According to DFT-r2SCAN, orthorhombic Cu<sub>3</sub>MgSr<sub>3</sub> in Cmcm, orthorhombic has a states at the Fermi level per eV per atom of its element (Sr 4d) of 0.58 and a states at the Fermi level per eV per atom of its element (Cu 3d) of 0.051.

According to DFT-r2SCAN, Ti5VC5 in C2/m has a states at the Fermi level per eV per atom of its element (Ti 3d) of 0.57, a states at the Fermi level per eV per atom of its element (V 3d) of 0.49 and a states at the Fermi level per eV per atom of its element (C 2p) of 0.11.

According to DFT-r2SCAN, monoclinic Co<sub>2</sub>Fe<sub>5</sub> in C2/m, monoclinic has a states at the Fermi level per eV per atom of its element (Fe 3d) of 0.33 and a states at the Fermi level per eV per atom of its element (Co 3d) of 0.23.

At the DFT-r2SCAN level, orthorhombic As<sub>2</sub>Sn<sub>2</sub>Ti<sub>5</sub> in Cmce, orthorhombic shows a states at the Fermi level per eV per atom of its element (Ti 3d) of 0.62, a states at the Fermi level per eV per atom of its element (Sn 5s) of 0.011, a states at the Fermi level per eV per atom of its element (Sn 5p) of 0.12, a states at the Fermi level per eV per atom of its element (As 4s) of 0.008 and a states at the Fermi level per eV per atom of its element (As 4p) of 0.045.

According to DFT-r2SCAN, tetragonal B<sub>2</sub>Ni<sub>9</sub>Si<sub>4</sub> in I-42m, tetragonal has a states at the Fermi level per eV per atom of its element (Ni 3d) of 0.37, a states at the Fermi level per eV per atom of its element (Si 3p) of 0.22 and a states at the Fermi level per eV per atom of its element (B 2p) of 0.15.

At the DFT-r2SCAN level, CaNi2P2 in I4/mmm shows a states at the Fermi level per eV per atom of its element (Ca 3d) of 0.23, a states at the Fermi level per eV per atom of its element (Ni 3d) of 0.55 and a states at the Fermi level per eV per atom of its element (P 3p) of 0.26.

According to DFT-r2SCAN, CsRuOsO6 in Imma has a states at the Fermi level per eV per atom of its element (Ru 4d) of 0.33, a states at the Fermi level per eV per atom of its element (Os 5d) of 0.64 and a states at the Fermi level per eV per atom of its element (O 2p) of 0.16.

At the DFT-r2SCAN level, trigonal Be<sub>8</sub>Re<sub>3</sub>Ta in P3m1, trigonal shows a states at the Fermi level per eV per atom of its element (Ta 5d) of 0.46 and a states at the Fermi level per eV per atom of its element (Re 5d) of 0.52.

According to DFT-r2SCAN, tetragonal CuFeGa<sub>2</sub>Hf<sub>2</sub>Ir<sub>2</sub> in P-4m2, tetragonal has a states at the Fermi level per eV per atom of its element (Hf 5d) of 0.36, a states at the Fermi level per eV per atom of its element (Fe 3d) of 1.29, a states at the Fermi level per eV per atom of its element (Ir 5d) of 0.42, a states at the Fermi level per eV per atom of its element (Cu 3d) of 0.13, a states at the Fermi level per eV per atom of its element (Ga 4s) of 0.035 and a states at the Fermi level per eV per atom of its element (Ga 4p) of 0.28.

At the r2SCAN+rVV10 level, rhombohedral CrHf<sub>3</sub>Te<sub>8</sub> in R-3m, rhombohedral shows a states at the Fermi level per eV per atom of its element (Cr 3d) of 0.11, a states at the Fermi level per eV per atom of its element (Hf 5d) of 0.13, a states at the Fermi level per eV per atom of its element (Te 5s) of 0.003 and a states at the Fermi level per eV per atom of its element (Te 5p) of 0.28.

At the r2SCAN+rVV10 level, rhombohedral Rb<sub>3</sub>S<sub>8</sub>TiU<sub>3</sub> in R-3m, rhombohedral shows a states at the Fermi level per eV per atom of its element (U 6d) of 0.25, a states at the Fermi level per eV per atom of its element (U 5f) of 0.60, a states at the Fermi level per eV per atom of its element (Ti 3d) of 1.11 and a states at the Fermi level per eV per atom of its element (S 3p) of 0.052.

At the r2SCAN+rVV10 level, tetragonal AgIn<sub>2</sub>Se<sub>4</sub> in P-42m, tetragonal shows a states at the Fermi level per eV per atom of its element (Ag 4d) of 0.51, a states at the Fermi level per eV per atom of its element (In 5s) of 0.006, a states at the Fermi level per eV per atom of its element (In 5p) of 0.039 and a states at the Fermi level per eV per atom of its element (Se 4p) of 0.89.